DFT results

With r2SCAN+rVV10, we obtain for the band of the Si-O stretch of OH bonded to Si and Zr (one mode per cell) at the reacting site before the step Zr-O-H* + Hf(NMe2)4 → Zr-O-Hf(NMe2)3* + HNMe2 (earlier: ZrCl4 binds at O-H and loses Cl as HCl, then H2O replaces the grafted group's Cl with OH, releasing HCl (three times)) on α-cristobalite SiO2(101) surface with 4.9 single silanol groups per nm² (1.6 nm² supercell) (remark: such values missed their lab check in r2SCAN+rVV10) a harmonic wavenumber of 859 cm-1 and a harmonic wavenumber with D in place of H of 861 cm-1.